## Cd1 Hg3 S2 Se1 Te1 (#38)
r2SCAN results
mean interatomic distance between selenium and its 4 nearest neighbouring atoms: 2.691 Å

## Co1 Ga1 Ge1 Ru1 (110) surface (#216), 6.2 Å film
r2SCAN+rVV10 results
E_surf: 1.58 J m⁻²

## Zr3IrNi2Zn3 (P-62m), Mn substituting for Ni, 1 in 6
r2SCAN+rVV10 results
substitutional energy: 1.64 eV

## Co2 Nb1 Te3 (#11), neutral tellurium vacancy (next to 3 Co and 2 Nb), 24-atom cell
HISS results
total magnetic moment per cell: 12 Bohr magnetons
maximum spin magnetic moment on a single atom: 1.973 Bohr magnetons